Simulation summary

When CsSrPuCl6 (space group P-31c, No. 163) is calculated with r2SCAN+rVV10, the calculated least direct gap is 1.13 eV and the calculated band gap with spin-orbit coupling is 0.97 eV.

We ran r2SCAN+rVV10 on Pa2BrCl8 (space group C2/m, No. 12) and found that its net magnetic moment is 0.1 μB/atom.

When C10H11N3O (space group Cc, No. 9) is calculated with r2SCAN+rVV10 shifted to the HSE06 gap, the refractive index at 589 nm (at 20° from a) is 1.59, the refractive index at 589 nm (along b) is 1.79 and the refractive index at 589 nm (at 40° from c) is 2.38.

When Hf2Ti4In3 (space group C2/m) is calculated with DFT-r2SCAN, the states at the Fermi level is 0.49 per eV per atom.

When K4CaU3S12 (space group Im-3m, No. 229) is calculated with r2SCAN+rVV10, the mean electron effective mass is 4.10 m_e.

We ran DFT-r2SCAN on Th7Os3 (space group P6_3mc, No. 186) and found that its absorption of a small sphere in water (400 to 700 nm) is 13 μm²/μm³ and its absorption of a small sphere in water (700 to 1350 nm) is 3.1 μm²/μm³.

We ran r2SCAN+rVV10 shifted to the HSE06 gap on CsRb4P4 (space group C2/m) and found that its calculated onset above band gap is 0.40 eV, its onset of direct absorption at 10 per μm is 0.92 eV, its direct absorption at 589 nm is 1.9 per μm and its efficiency of an ideal solar cell 0.5 μm thick by direct absorption is 11.4 %.

When Sr2BiAs2 (space group P4/mbm, No. 127) is calculated with r2SCAN+rVV10, the formation energy is -1.0 eV/atom.

When La6InAl (space group P4/mmm, No. 123) is calculated with DFT-r2SCAN, the mean Bader basin volume (La) is 29.6 Å³, the mean Bader basin volume (In) is 40.5 Å³ and the mean Bader basin volume (Al) is 36.8 Å³.

When RhIrAl2 (space group P4/mmm, No. 123) is calculated with DFT-r2SCAN, the resistivity times mean free path along worst axis is 20.4 ×10⁻¹⁶ Ω m².

We ran r2SCAN+rVV10 on Ca2YMgTe4 (space group P2/m) and found that its elastic constant (C11) is 84.0 GPa, its elastic constant (C12) is 27.3 GPa, its elastic constant (C13) is 35.2 GPa, its elastic constant (C22) is 86.3 GPa, its elastic constant (C23) is 34.2 GPa and its elastic constant (C33) is 74.3 GPa.

When PtCu5 (space group Cm, No. 8) is calculated with DFT-r2SCAN, the nearest neighbours (Cu–Cu) is 2.46 Å and the nearest neighbours (Pt–Cu) is 2.58 Å.

When Fe4RhPd4 (space group I4/mmm) is calculated with DFT-r2SCAN, the mean Bader charge (Fe) is 0.52 e, the mean Bader charge (Rh) is -0.29 e and the mean Bader charge (Pd) is -0.44 e.

When CaSn(CO3)2 (space group R-3) is calculated with DFT-r2SCAN, the bulk modulus is 77 GPa.

When Sc2NiIr3Si4 (space group P-4m2, No. 115) is calculated with DFT-r2SCAN, the resistivity times mean free path along worst axis is 43.9 ×10⁻¹⁶ Ω m².

When Zr4GeSb (space group P4/mcc) is calculated with DFT-r2SCAN, the absorption of a small sphere in water (400 to 700 nm) is 15 μm²/μm³ and the absorption of a small sphere in water (700 to 1350 nm) is 4.9 μm²/μm³.

We ran r2SCAN+U on Na2MgCrF7 (space group Imma, No. 74) and found that its electron density of states mass is 8.7 m_e, its effective density of conduction states at 300 K is 6.5e+20 per cm³, its distance to the next conduction band of its spin is 0.00 eV, its distance to the conduction bottom of the other spin is 0.79 eV, its hole mass is 14 m_e and its hole density of states mass is 12 m_e.

We ran r2SCAN+rVV10 on C8H8Br2N4O2Re (space group C2/c, No. 15) and found that its calculated band gap is 0.5 eV.

When UCu5Sn (space group P6_3/mmc, No. 194) is calculated with DFT-r2SCAN, the volume is 15 Å³/atom.

When Y2Pd3AgSn4 (space group P-4m2, No. 115) is calculated with DFT-r2SCAN, the electrons per atom (filled shells, Sn 5s) is 1.4, the band centre from the Fermi level (filled shells, Sn 5s) is -7.91 eV, the electrons per atom (filled shells, Sn 5p) is 2.9 and the band centre from the Fermi level (filled shells, Sn 5p) is -3.12 eV.

When CsKNa2Li12Si4O16 (space group I4/m, No. 87) is calculated with DFT-r2SCAN, the electrons per atom (filled shells, Cs 5p) is 5.9, the band centre from the valence band top (filled shells, Cs 5p) is -6.96 eV, the electrons per atom (filled shells, K 3p) is 5.9, the band centre from the valence band top (filled shells, K 3p) is -11.90 eV, the electrons per atom (filled shells, Si 3p) is 0.9 and the band centre from the valence band top (filled shells, Si 3p) is -3.42 eV.

When Sr2AuGa2 (space group C2/m, No. 12) is calculated with DFT-r2SCAN, the resistivity times mean free path along worst axis is 62.4 ×10⁻¹⁶ Ω m².

We ran r2SCAN+U on Ba2MgMo4(P2O7)4 (space group P1) and found that its electrons per atom (filled shells, O 2p) is 4.9 and its band centre from the valence band top (filled shells, O 2p) is -5.19 eV.

We ran DFT-r2SCAN on Li4ICl3 (space group Pmn21) and found that its mean electron effective mass is 0.48 m_e.

When EuInBr3 (space group Cmcm, No. 63) is calculated with r2SCAN+rVV10, the electron density of states mass is 0.29 m_e, the effective density of conduction states at 300 K is 3.9e+18 per cm³, the distance to the next conduction band of its spin is 0.64 eV, the distance to the conduction bottom of the other spin is 0.17 eV, the hole mass is 30 m_e and the hole density of states mass is 25 m_e.

When Nb5Pd4Au (space group P4/mmm) is calculated with DFT-r2SCAN, the colour CIELAB (L*) is 83, the colour CIELAB (a*) is 2, the colour CIELAB (b*) is 12 and the colour CIELAB (C*) is 12.

We ran DFT-r2SCAN on Mn2Pt3Cu3 (space group Pmmm, No. 47) and found that its largest spin moment within a sphere is 4.03 μB.

We ran DFT-r2SCAN on Y3ZnAl3Sn2 (space group P-62m, No. 189) and found that its electrons per atom (filled shells, Y 4d) is 2.3, its band centre from the Fermi level (filled shells, Y 4d) is -2.33 eV, its electrons per atom (filled shells, Zn 3d) is 9.9, its band centre from the Fermi level (filled shells, Zn 3d) is -8.04 eV, its electrons per atom (filled shells, Al 3p) is 2.3 and its band centre from the Fermi level (filled shells, Al 3p) is -3.42 eV.

When Zn2PtO4 (space group Imma) is calculated with DFT-r2SCAN, the distance to the next valence band is 0.28 eV.

We ran DFT-r2SCAN on Hf2Zn (space group I4/mmm) and found that its field gradient Vzz (Hf) is 1.60 ×10²¹ V/m², its field gradient's asymmetry (Hf) is 0.00, its quadrupole coupling size (Hf) is 130 MHz, its highest NQR line (Hf) is 27.9 MHz, its field gradient Vzz (Zn) is -1.22 ×10²¹ V/m² and its field gradient's asymmetry (Zn) is 0.00.

We ran DFT-r2SCAN on La2Pd6As (space group R-3m, No. 166) and found that its interband ε2 (0.5 eV) is 61, its interband ε2 (0.75 eV) is 32, its interband ε2 (1 eV) is 16, its interband ε2 (1.25 eV) is 12, its interband ε2 (1.5 eV) is 14 and its interband ε2 (2 eV) is 16.

We ran DFT-r2SCAN on Ba2SrPt2 (space group C2/m) and found that its interband ε2 (0.5 eV) is 30, its interband ε2 (0.75 eV) is 28, its interband ε2 (1 eV) is 18, its interband ε2 (1.25 eV) is 12, its interband ε2 (1.5 eV) is 9.3 and its interband ε2 (2 eV) is 8.4.